Simulation summary

With r²SCAN, we obtain for diffusion of the pair of substitutional S and a vacancy on Ni sites along the (101) twin boundary in MnP-type NiSi (remark: not checked against measurements) a segregation energy referenced to the identical defect in bulk NiSi (negative values favor segregation) of -1.82 eV.